First-principles data

RbPrTe<sub>2</sub> (space group #166)
functional: SevenNet-0 (machine-learned potential)
B<sub>0</sub>: 21 GPa